First-principles data

r2SCAN gives Ce2BeS4 in P2_1/m, No. 11 a distance between the nearest beryllium and sulfur atoms of 2.07 angstrom and a distance between the nearest cerium and sulfur atoms of 2.80 angstrom.
r2SCAN gives LaPdAgSn2 in P4/nmm, No. 129 a distance between the nearest palladium and tin atoms of 2.61 angstrom, a distance between the nearest silver and tin atoms of 2.79 angstrom and a distance between the nearest lanthanum and tin atoms of 3.47 angstrom.